| Crystal | Symmetry | Theory | Average DOS within approximately ±0.4 eV of the Fermi level [states/eV per atom] |
|---|---|---|---|
| W2Ti2SSe7 | Pm | r²SCAN | 0.214 |
| PtNi3TiSi | P3m1 | GGA-PBE | 0.714 |